{"compound": "Ag5Zn2Ga5", "space_group": "C2/m", "method": "DFT (r2SCAN)", "remark": "metallic, and in good metals electrons carry most of the heat", "bulk over shear modulus": 3.69, "longitudinal sound speed [km/s]": 3.54, "transverse sound speed [km/s]": 1.58, "mean sound speed [km/s]": 1.78, "Debye temperature [K]": 204, "minimum lattice thermal conductivity [W/(m K)]": 0.55}
{"compound": "intermetallic Cu4AuZn", "space_group": "P21/m", "method": "DFT (r2SCAN)", "plasma frequency [eV]": 7.67, "rms Fermi velocity [×10⁵ m/s]": 10.3, "resistivity times mean free path [×10⁻¹⁶ Ω m²]": 8.84, "lowest plasma frequency [eV]": 6.83, "highest plasma frequency [eV]": 8.57, "resistivity times mean free path along best axis [×10⁻¹⁶ Ω m²]": 7.39}
{"compound": "TlScGeI6", "space_group": "P312", "method": "r²SCAN+rVV10", "electron density of states mass [m_e]": 9.7, "effective density of conduction states at 300 K [per cm³]": 7.6e+20, "distance to the next conduction band [eV]": 0.00, "hole mass [m_e]": 2.1, "hole density of states mass [m_e]": 2.3, "effective density of valence states at 300 K [per cm³]": 9e+19}
{"compound": "PbCo2SbO6", "space_group": "R3", "method": "hybrid DFT (HSE06)", "theoretical band gap [eV]": 3.57}
{"compound": "Mn3Cr(PO4)6", "space_group": "R3", "method": "r²SCAN+U", "elastic constant (C15) [GPa]": 6.0}
{"compound": "Nb4GeB2As", "space_group": "P-6m2", "method": "DFT (r2SCAN)", "absorption of a small sphere in water (400 to 700 nm) [μm²/μm³]": 12, "absorption of a small sphere in water (700 to 1350 nm) [μm²/μm³]": 4.2}
{"compound": "CsPbSeF", "space_group": "R-3m", "method": "r²SCAN+rVV10", "mean Bader charge (Cs) [e]": 0.86, "mean Bader charge (Pb) [e]": 0.98, "mean Bader charge (Se) [e]": -0.98, "mean Bader charge (F) [e]": -0.86}
{"compound": "BaGa2Si2O8", "space_group": "C2/c", "method": "DFT (r2SCAN)", "mean Bader basin volume (Ba) [Å³]": 25.8, "mean Bader basin volume (Ga) [Å³]": 8.9, "mean Bader basin volume (Si) [Å³]": 2.8, "mean Bader basin volume (O) [Å³]": 17.8}
{"compound": "Sr2Pd3CuAs4", "space_group": "P-4m2", "method": "DFT (r2SCAN)", "volume [Å³/atom]": 19.7}
{"compound": "intermetallic Zr2IrGa8", "space_group": "P4/mmm", "method": "DFT (r2SCAN)", "remark": "metallic, and in good metals electrons carry most of the heat", "bulk over shear modulus": 2.40, "longitudinal sound speed [km/s]": 4.65, "transverse sound speed [km/s]": 2.40, "mean sound speed [km/s]": 2.69, "Debye temperature [K]": 311, "minimum lattice thermal conductivity [W/(m K)]": 0.79}
{"compound": "V2CrMn", "space_group": "P4/mmm", "method": "DFT (r2SCAN)", "mean interband ε2 from 800 to 2500 nm": 30}
{"compound": "KCoVS3", "space_group": "P21/m", "method": "DFT (r2SCAN)", "formation energy [eV/atom]": -1.07}
{"compound": "LaMg5Cu2", "space_group": "Immm", "method": "DFT (r2SCAN)", "shear modulus [GPa]": 23.3, "Young's modulus [GPa]": 60.7, "Poisson ratio": 0.30, "density [g/cm³]": 3.70, "hydrostatic bulk modulus [GPa]": 51.0, "universal anisotropy index": 1.6}
{"compound": "Ba2SmCu3O6 (barium samarium copper oxide)", "space_group": "P4/mmm", "method": "DFT (r2SCAN)", "Neel temperature without 4f moments [K]": 201, "mean field temperature without 4f moments [K]": 355, "Curie Weiss temperature without 4f moments [K]": -324, "magnon bandwidth [meV]": 427, "fastest magnon speed [km/s]": 130, "slowest magnon speed [km/s]": 9.0}
{"compound": "Cs3Ac2NpS6 (cesium actinium neptunium sulfide)", "space_group": "C2/m", "method": "r²SCAN+rVV10 shifted to the HSE06 gap", "theoretical onset above band gap [eV]": 0.05, "onset of direct absorption at 10 per μm [eV]": 4.09, "direct absorption at 589 nm [per μm]": 0.00, "efficiency of an ideal solar cell 0.5 μm thick by direct absorption [%]": 17.4}
{"compound": "LaGaV2O8 (lanthanum gallium vanadium oxide)", "space_group": "P-3m1", "method": "r²SCAN+SOC", "valence spin splitting [meV]": 0.00, "valence spin splitting coefficient α [eV Å]": 0.00, "conduction spin splitting [meV]": 0.00, "conduction spin splitting coefficient α [eV Å]": 0.00}
{"compound": "NaGa(SeO4)2", "space_group": "C2/m", "method": "DFT (r2SCAN)", "electron effective mass [m_e]": 0.53}
{"compound": "BaCu2GaGe (barium copper gallium germanide)", "space_group": "P4/nmm", "method": "DFT (r2SCAN)", "elastic constant (C11) [GPa]": 122, "elastic constant (C12) [GPa]": 30.1, "elastic constant (C13) [GPa]": 51.3, "elastic constant (C33) [GPa]": 69.9, "elastic constant (C44) [GPa]": 39.8, "elastic constant (C66) [GPa]": 19.1}
{"compound": "intermetallic La3CuAg2", "space_group": "P4/mmm", "method": "DFT (r2SCAN)", "reflectance (450 nm) [%]": 48, "reflectance (550 nm) [%]": 49, "reflectance (633 nm) [%]": 51, "reflectance (650 nm) [%]": 53}
{"compound": "intermetallic CoPd3Al6", "space_group": "P3m1", "method": "DFT (r2SCAN)", "interband ε2 (3 eV)": 8.9, "interband ε2 (5 eV)": 9.1}
{"compound": "NbMoGaC (niobium molybdenum gallium carbide)", "space_group": "P-3m1", "method": "DFT (r2SCAN)", "mean Bader charge (Nb) [e]": 1.27, "mean Bader charge (Mo) [e]": 0.85, "mean Bader charge (Ga) [e]": -0.46, "mean Bader charge (C) [e]": -1.66}
{"compound": "La2Sc4Si3O2", "space_group": "I4/mmm", "method": "DFT (r2SCAN)", "plasma frequency [eV]": 1.94, "rms Fermi velocity [×10⁵ m/s]": 2.99, "resistivity times mean free path [×10⁻¹⁶ Ω m²]": 41.2, "lowest plasma frequency [eV]": 1.36, "highest plasma frequency [eV]": 2.17, "resistivity times mean free path along best axis [×10⁻¹⁶ Ω m²]": 34.9}
{"compound": "RbK2Gd(PO4)2", "space_group": "P-3m1", "system": "155Gd Mössbauer spectrum", "method": "DFT (r2SCAN)", "isomer shift against a source in SmPd3 (Gd) [mm/s]": 0.55, "quadrupole coupling (Gd) [mm/s]": 1.08, "field gradient Vzz (Gd) [×10²¹ V/m²]": 2.46, "field gradient's asymmetry (Gd)": 0.00}
{"compound": "intermetallic Y3Au2Ga9", "space_group": "Immm", "method": "DFT (r2SCAN)", "elastic constant (C44) [GPa]": 54.1, "elastic constant (C55) [GPa]": 59.8, "elastic constant (C66) [GPa]": 39.6}